| Crystal | Symmetry | Case | Functional | Result |
|---|---|---|---|---|
| Ba8Au9Bi9 | P6_3mc | - | DFT-r2SCAN | mean atomic volume 34 Å³ per atom |
| CoCuIn2Sn4 | C2/m | (010) facet, without spin polarization | DFT-r2SCAN | electron work function 4.3 eV |
| tetragonal barium cyanamide | - | - | DFT-HSE06 | theoretical energy gap 3.8 eV |
| MgBeS2 | Pna2_1 | P on the S site (PS) | r2SCAN, against HSE06's band edges | depth of the donor charge transition level from the CBM 3.85 eV; acceptor ionization energy 1.75 eV; energy separation between the deepest defect level and the nearest band edge 1.75 eV; acceptor PL peak energy 2.81 eV; classical capture barrier 3.40 eV |